{"formula": "complexation reaction [Sb(OH)3] + C2H4O2 → [Sb(C2H3O2)(OH)2(H2O)] in water", "case": "ligand, in any protonation state: acetate", "xc": "ωB97M-V/C-PCM//B3LYP-D4 with no outer waters", "remark": "not checked against measurements, and ωB97M-V/SMD's mean absolute error on binding constants is 8.1 log units", "log10 of the equilibrium constant at 25 °C": -0.2}
{"formula": "ligand exchange [TiO(SO4)(H2O)4] + HSO4⁻ + H⁺ → [Ti(SO4)2(H2O)4] + H2O in water", "case": "ligand, in any protonation state: sulfate", "xc": "r2SCAN-D4/SMD//B3LYP-D4 with no outer waters and a literature proton hydration energy", "remark": "not checked against measurements, and ωB97M-V/SMD's mean absolute error on binding constants is 8.1 log units", "log10 of the equilibrium constant at 25 °C": -2.8}
{"formula": "reaction of [SbCl(OH)5]⁻ with Cl⁻ and H⁺ in water to give [SbCl2(OH)4]⁻ and H2O", "xc": "r2SCAN-D4/SMD//B3LYP-D4 with no outer waters and a literature proton hydration energy", "remark": "not checked against measurements, and ωB97M-V/SMD's mean absolute error on binding constants is 8.1 log units", "log10 of the equilibrium constant at 25 °C": 7.1}
{"formula": "complexation of aqueous [Sb(OH)3] by C4H6O6 to form [Sb(C4H4O6)(OH)(H2O)] with loss of H2O", "case": "ligand, in any protonation state: L-tartrate", "xc": "DLPNO-CCSD(T)/CBS//B3LYP-D4 plus ωB97M-V/SMD solvation with no outer waters", "remark": "not checked against measurements, and ωB97M-V/SMD's mean absolute error on binding constants is 8.1 log units", "log10 of the equilibrium constant at 25 °C": 2.1}
{"formula": "the aqueous equilibrium [WO4]²⁻ + C6H6O2 ⇌ [WO3(C6H4O2)(H2O)]²⁻", "case": "ligand, in any protonation state: catecholate", "xc": "PBE0-D3(BJ)/SMD//B3LYP-D4 with no outer waters", "remark": "not checked against measurements, and ωB97M-V/SMD's mean absolute error on binding constants is 8.1 log units", "log10 of the equilibrium constant at 25 °C": 1.3}
{"formula": "the aqueous equilibrium [Hf(OH)4(H2O)2] + Cl⁻ + H⁺ ⇌ [HfCl(OH)3(H2O)2] + H2O", "xc": "LC-ωPBE-D3(BJ)/SMD//B3LYP-D4 with no outer waters and a literature proton hydration energy", "remark": "not checked against measurements, and ωB97M-V/SMD's mean absolute error on binding constants is 8.1 log units", "log10 of the equilibrium constant at 25 °C": 12.7}
{"formula": "the aqueous equilibrium [Hf(HO2)(O2)(OH)3(H2O)]²⁻ + H2O2 ⇌ [Hf(HO2)2(O2)(OH)2]²⁻ + 2 H2O", "case": "ligand, in any protonation state: peroxide", "xc": "ωB97M-V/SMD//B3LYP-D4 with 12 explicit outer waters plus a DLPNO-CCSD(T) correction found without them", "remark": "not checked against measurements, and ωB97M-V/SMD's mean absolute error on binding constants is 1.8 log units", "log10 of the equilibrium constant at 25 °C": 3.1}
{"formula": "aqueous equilibrium [NbO(OH)4(H2O)]⁻ + C3H4O4 ⇌ [NbO(C3H2O4)(OH)2(H2O)]⁻ + 2 H2O", "case": "ligand, in any protonation state: malonate", "xc": "ωB97M-V/SMD//B3LYP-D4 with 12 explicit outer waters", "remark": "not checked against measurements, and ωB97M-V/SMD's mean absolute error on binding constants is 1.8 log units", "log10 of the equilibrium constant at 25 °C": 10.3, "standard Gibbs energy of reaction at 25 °C [kJ/mol]": -58.6}
{"formula": "complexation of aqueous [MoO2(OH)2(H2O)] by C6H6O2 to form [MoO2(C6H5O2)(OH)(H2O)] with loss of H2O", "case": "ligand, in any protonation state: catecholate", "xc": "PBE0-D3(BJ)/SMD//B3LYP-D4 with no outer waters", "remark": "not checked against measurements, and ωB97M-V/SMD's mean absolute error on binding constants is 8.1 log units", "log10 of the equilibrium constant at 25 °C": 0.1}
{"formula": "conversion of [TiO(H2O)5]²⁺ to [Ti(C5H7O2)(OH)(H2O)3]²⁺ in water with uptake of one C5H8O2 and loss of 2 H2O", "case": "ligand, in any protonation state: acetylacetonate", "xc": "r2SCAN-D4/SMD//B3LYP-D4 with no outer waters", "remark": "not checked against measurements, and ωB97M-V/SMD's mean absolute error on binding constants is 8.1 log units", "log10 of the equilibrium constant at 25 °C": 7.6}
{"formula": "the aqueous equilibrium [As(OH)3] + C4H6O6 ⇌ [As(C4H4O6)(OH)] + 2 H2O", "case": "ligand, in any protonation state: L-tartrate", "xc": "r2SCAN-D4/SMD//B3LYP-D4 with no outer waters", "remark": "not checked against measurements, and ωB97M-V/SMD's mean absolute error on binding constants is 8.1 log units", "log10 of the equilibrium constant at 25 °C": 0.3}
{"formula": "aqueous 1:1 reaction between [TiO(OH)4]²⁻ and neutral C3H4O4 yielding [TiO(C3H2O4)(OH)2]²⁻ with loss of 2 H2O", "case": "ligand, in any protonation state: malonate", "xc": "r2SCAN-D4/SMD//B3LYP-D4 with no outer waters", "remark": "not checked against measurements, and ωB97M-V/SMD's mean absolute error on binding constants is 8.1 log units", "log10 of the equilibrium constant at 25 °C": 21.1}
{"formula": "the aqueous equilibrium [Ge(H3SiO4)(OH)3] + H4SiO4 ⇌ [Ge(H3SiO4)2(OH)2] + H2O", "case": "ligand, in any protonation state: silicate", "xc": "DLPNO-CCSD(T)/CBS//B3LYP-D4 plus ωB97M-V/SMD solvation with no outer waters", "remark": "not checked against measurements, and ωB97M-V/SMD's mean absolute error on binding constants is 8.1 log units", "log10 of the equilibrium constant at 25 °C": -0.4}
{"formula": "aqueous equilibrium [MoOF5]⁻ + HF ⇌ [MoF6(OH)]⁻", "xc": "ωB97M-V/C-PCM//B3LYP-D4 with no outer waters", "remark": "not checked against measurements, and ωB97M-V/SMD's mean absolute error on binding constants is 8.1 log units", "log10 of the equilibrium constant at 25 °C": -20.8}
{"formula": "aqueous-phase complexation reaction Hf(OH)4(H2O)2 + C4H6O6 ⇌ Hf(C4H3O6)(OH)(H2O)3 + 2 H2O", "case": "ligand, in any protonation state: L-tartrate", "xc": "ωB97M-V/C-PCM//B3LYP-D4 with no outer waters", "remark": "not checked against measurements, and ωB97M-V/SMD's mean absolute error on binding constants is 8.1 log units", "log10 of the equilibrium constant at 25 °C": 8.2}
{"formula": "conversion of [Hf(OH)2(H2O)6]²⁺ to [Hf(HO2)(OH)(H2O)5]²⁺ in water with uptake of one H2O2 and loss of 2 H2O", "case": "ligand, in any protonation state: peroxide", "xc": "ωB97M-V/SMD//B3LYP-D4 with 12 explicit outer waters plus a DLPNO-CCSD(T) correction found without them", "remark": "not checked against measurements, and ωB97M-V/SMD's mean absolute error on binding constants is 1.8 log units", "log10 of the equilibrium constant at 25 °C": 6.0}